First-principles data

| Crystal | Symmetry | System | Theory | Remark | Result |
|---|---|---|---|---|---|
| C | Fd-3m | Al on C's site next to B on C's site, charge -1, spin 1/2, about C3v symmetry, nucleus: C with 4 C at 1.53 to 1.55 Å, 2.57 Å from the atom with the most spin, mean of 6 alike | PBEsol on HSE06 geometries | - | A_iso(¹³C) 3.14 MHz; b(¹³C) (where A∥ = a + 2b) 0.96 MHz; local spin population from Voronoi analysis 0.005 electrons |
| 4H-SiC | - | C–F complex (C_Si–F_C), 4H polytype, charge +2, spin 1/2, on the hexagonal site of Si and the quasi-cubic site of C, about Cs symmetry, nucleus: C with 1 C at 1.56 Å and 3 Si at 1.92 to 1.94 Å, 1.56 Å from the atom with the most spin, mean of 2 alike | r2SCAN on HSE06 geometries | in a test radical the isotropic part was over 25% off the all-electron value | A_iso(¹³C) -18.9 MHz; b(¹³C) (where A∥ = a + 2b) 1.58 MHz |